{"formula": "aqueous oxidation of the Si-H bond of Si(SiH3)3-H (a cluster model of silicon) by H2O2 with F⁻", "case": "3 further explicit waters, etchant at 1 mol/L, its parts already together, an alternative to the lowest path found, multistep oxidation", "xc": "LC-ωPBE-D3(BJ)/SMD//B3LYP-D4", "remark": "this method missed its lab check", "effective activation Gibbs energy at 25 °C (maximum rise above the lowest preceding minimum, reactants included) [kJ/mol]": 158.2}
{"formula": "Si0.5Ge0.5(100)-(2×1), with one H on each dimer atom", "case": "etch step (*GeH)(*Si)2SiH + H2O(g) → (*GeH)(*Si)SiH(OH) + *SiH (H2O breaking the Si-Si back bond), at the Si that starts bonded to H at 1.49, Si at 2.35, Si at 2.36 and Ge at 2.46 Å, whose 2.36 Å bond breaks, 1.22 nm² cell", "xc": "r2SCAN+rVV10", "remark": "its k-points omit Γ, so the gap may be too wide; one random arrangement of the alloy", "vacuum-referenced highest occupied eigenvalue of the slab prior to the step [eV]": -5.06, "lowest unoccupied level of the slab relative to the vacuum level before reaction [eV]": -3.38}
{"formula": "the aqueous oxidation of the Si-Si bond of SiH3-SiH3 (a cluster model of silicon) by H2O2 with HF", "case": "3 further explicit waters, etchant at 1 mol/L, its parts already together, one-step oxidation", "xc": "ωB97M-V/SMD//B3LYP-D4", "remark": "this method missed its lab check", "electronic energy of the reactant complex relative to the isolated reactants [kJ/mol]": -13.2, "electronic energy of the transition state relative to the separated reactants (2 Si-O bonds form, Si-Si breaks, O-O breaks and 4 H transfers) [kJ/mol]": 89.9, "electronic energy ΔE of the product complex referenced to the free reactants [kJ/mol]": -528.4}
{"formula": "gas-phase reaction GaMe2(OtBu) → GaMe(OtBu) + Me", "xc": "CCSD(T)//PBE0-D3(BJ)", "remark": "not checked against measurements", "bond-breaking enthalpy at 298 K [kJ/mol]": 313.9}